* Ba₂NbO₄ (No. 139): r²SCAN+rVV10, for the best-conducting or the mean polarisation energy of the lowest plasmon for the best-conducting or the mean polarisation 1.80 eV
* Cs₂NaRhF₆ (No. 225): r²SCAN+rVV10 volume 16.2 Å³ per atom
* ordered LiMg₁.₅Hg₁.₅ (No. 193): r²SCAN least plasma energy over polarisations 5.05 eV, ratio of the second-greatest to the greatest of the three principal plasma energies 0.73
* YbGaAl (No. 186): r²SCAN resistivity at 300 K 17.8 μΩ cm
* K₄BeSb₂ (No. 166): r²SCAN+rVV10, at 300 K with vibrations volume at 300 K with vibrations by r2SCAN 40.66 Å³ per atom
* Th₅Si₃ (No. 193): r²SCAN root-mean-square Fermi velocity 3.76 10⁵ m/s
* SrCaCu2 (P63mc): r²SCAN formation energy -0.08 eV per atom
* Ag4CoSc3O8 (R-3m): r²SCAN+rVV10 density 6.08 g/cm³, energy above competing phases 53 meV/atom, cohesive energy 5.42 eV/atom
* Ti₂TcAg (No. 123): linear response in PBEsol electron-phonon coupling λ 0.54
* GaPH2Br2 (C2221): r²SCAN net magnetic moment 0.00 μB per atom
* BaNi₂Si (No. 194): r²SCAN phonon-limited resistivity at 300 K along the best direction 14.16 μΩ cm, ratio of the highest to the lowest resistivity by direction 25.93, phonon-limited resistivity at 77 K by Ziman's formula in r2SCAN 3.42 μΩ cm, rise of the phonon-limited resistivity with temperature at 300 K in r2SCAN 0.36 % per K, Drude lifetime of the electrons at 300 K in r2SCAN 9.4 fs, plasma energy in r2SCAN 5.01 eV
* K₂TlCl₃ (No. 123): a learned potential, harmonic, on a structure that the potential relaxed and DFT didn't lowest optical phonon at Γ (negative if imaginary) by a learned potential 23 cm⁻¹, highest phonon at Γ without the LO shift by a learned potential 196 cm⁻¹, lowest phonon among the waves that double the cell (negative if imaginary) by a learned potential 9 cm⁻¹, most imaginary phonon (negative, or 0 if there is none) by a learned potential 0 cm⁻¹, top of the phonon spectrum by a learned potential 207 cm⁻¹, mean phonon frequency by a learned potential 105 cm⁻¹